With r²SCAN+rVV10, we obtain for initially bare 4H-SiC(11-20), after adsorbing 7.5 HF per nm² (1.07 nm² cell) (remark: from a provisional projection) a mean F-Si ICOHP (added F bonded to 1 Si) of -8.61 eV and a mean F-Si bond order ICOBI (added F bonded to 1 Si) of 0.65.
With rev-vdW-DF2, we obtain for an ordered monolayer of the alcohol C10H5F17O (R-OH → RO* + H*, R = 1H,1H,2H,2H-perfluorodecyl, H* on a surface anion) on adsorbate-free monoclinic HfO<sub>2</sub>(001) surface (1.9 molecules per nm², 1 per cell) (remark: the reference surface relaxed to a lower form) a number of gauche bonds in the tails of 0 per cell, a mean number of bonds to the surface of 1 per molecule and a bond length from the molecule's O to the surface's Hf of 2.01 Å.
With HSE06, we obtain for a Si dangling bond (backed by three O) with added S near the interface of SiO2 on Si0.75Ge0.25(110) strained to Si (4.3 Å into the amorphous SiO2 from interface 2) (remark: one site in one model) a net spin moment (charge state 0) of 1 μB, a length of the S atom's shortest bond, to Si (charge state 0) of 2.084 Å, an intrinsic atomic orbital (IAO) charge of the S atom (charge state 0) of -0.20 e and a largest Hirshfeld spin of one atom, on S (charge state 0) of 0.81 μB.
Calculations on an O atom (bonded to 3 Zr at 2.12 to 2.21 Å; 1.9 Å from the defect's centre; 3.3 Å into the amorphous ZrO2 from the interface) at an O vacancy (charge 0; 4.2 Å into the amorphous ZrO2 from the interface) in a stack of a-ZrO<sub>2</sub>/a-Al<sub>2</sub>O<sub>3</sub> stack with PBEsol ΔSCF on HSE06 geometries (remark: atoms' shifts narrowly missed their lab check; one small model of the interface; includes a wider rearrangement of the stack) yield a core-level O 1s binding-energy shift (relative to the same atom without the defect) of -0.39 eV, an initial-state part of the O 1s shift (relative to the same atom without the defect) of -0.11 eV and a final-state (screening) part of the O 1s shift (relative to the same atom without the defect) of -0.28 eV.
With RPBE//r²SCAN+rVV10, we obtain for the etch step (*Si)GeCl3 + Cl(g) → *Si• + GeCl4(g) (Cl• breaking the last Ge-Si back bond, from the Ge side) on Si(111) covered by 1 ML H (one per top Si atom) (1.15 nm² cell) (remark: not checked against measurements; its electronic state is in doubt) a desorption energy of the gaseous product of -0.28 eV.
With r2SCAN, we obtain for a near-interface Si dangling-bond defect (two Ge neighbors, one Si neighbor) in HfO<sub>2</sub>/SiO<sub>2</sub>/strained Si<sub>0.75</sub>Ge<sub>0.25</sub>(001) (lattice-matched in plane to Si) (0.6 Å into the Si0.75Ge0.25 from interface 4, the lower (001) face of Si0.75Ge0.25 against SiO2, total charge 0, reaction: Si• + HF → Si-F + H) (remark: one path at one site in one model; not checked against measurements) a reaction energy from separated reactants to separated products of 0.48 eV.
With HSE06, we obtain for a vacant As site near the interface of Al<sub>2</sub>O<sub>3</sub> with As-terminated In<sub>0.5</sub>Ga<sub>0.5</sub>As(001) (1.1 Å into the In0.5Ga0.5As from interface 1, the upper As-terminated (001) face of In0.5Ga0.5As against Al2O3, at a site bonded to 1 Al + 1 Ga + 1 In) (remark: one site in one model; not converged with the cell's size; this method missed its lab check) a transition level above valence band of In0.5Ga0.5As (+3/+1) of 0.17 eV, a transition level below conduction band of In0.5Ga0.5As (+3/+1) of 0.35 eV, a transition level above valence band of amorphous Al2O3 (+3/+1) of 4.24 eV and a transition level below conduction band of amorphous Al2O3 (+3/+1) of 1.20 eV.
With HSE06, we obtain for interstitial C near the interface between nitrided SiO<sub>2</sub> and the polar faces of 4H-SiC (0.6 Å into the amorphous SiO2 from interface 2, the C face, (000-1), of 4H-SiC against nitrided SiO2, bonded to 1 C + 1 O at charge +2, bonded to 1 C + 1 O + 1 Si at charge -2) (remark: one site in one model; includes a wider rearrangement of the stack; this method missed its lab check) a transition level above valence band of 4H-SiC (+2/0) of 0.29 eV, a transition level below conduction band of 4H-SiC (+2/0) of 2.85 eV, a transition level above valence band of amorphous SiO2 (+2/0) of 2.56 eV and a transition level below conduction band of amorphous SiO2 (+2/0) of 4.91 eV.
With r²SCAN ΔSCF on r²SCAN+rVV10 geometries, we obtain for a Si atom (bonded to 3 H and N; one of 3 alike) of intact adsorbed trisilylamine on clean anatase TiO<sub>2</sub>(101) surface (coverage 0.86 per nm²) (remark: not checked against measurements; at best metastable, as a reacted form is lower) a core-level Si 2p3/2 binding-energy shift (relative to Si bonded to 3 H and N in gaseous SiH3(NSi2H6)) of -0.32 eV, an initial-state part of the Si 2p3/2 shift (relative to Si bonded to 3 H and N in gaseous SiH3(NSi2H6)) of 0.90 eV and a final-state (screening) part of the Si 2p3/2 shift (relative to Si bonded to 3 H and N in gaseous SiH3(NSi2H6)) of -1.22 eV.
Calculations on an O vacancy near the interface of SiO2 on Si(001) (model 3) (2.0 Å into the amorphous SiO2 from interface 1, total charge +1, reaction: among the atoms of Si-H-Si, a step that breaks Si-H and forms Si-Si and O-H) with r2SCAN (remark: one path at one site in one model; the products have a lower arrangement; not checked against measurements) yield a reaction energy (final less initial state) of 1.05 eV.
With PBEsol on HSE06 geometries, we obtain for arsenic at the nitrogen position paired with iron at the gallium position (As<sub>N</sub>–Fe<sub>Ga</sub>) in GaN (charge +1, spin 2, about C3v symmetry, nucleus: N with 1 Fe at 1.91 Å and 3 Ga at 1.95 to 1.98 Å, 1.91 Å from the atom with the most spin, mean of 3 alike) (remark: may be spin-contaminated) an isotropic ¹⁴N hyperfine coupling a of 3.12 MHz, an axial ¹⁴N hyperfine coupling b (A∥ = a + 2b) of 0.75 MHz and a net spin on the atom (in its Voronoi cell) of 0.169 electrons.
With r2SCAN, we obtain for V_Ga near the interface of Al<sub>2</sub>SiO<sub>5</sub> with the (0001) face of GaN (6.1 Å into the GaN from interface 1, the Ga face, (0001), of GaN against Al2SiO5, at a site bonded to 4 N) (remark: one site in one model; a broken-symmetry spin state; the same calculation in HSE06 missed its lab check) an effective correlation energy U (charge 0) of 0.80 eV.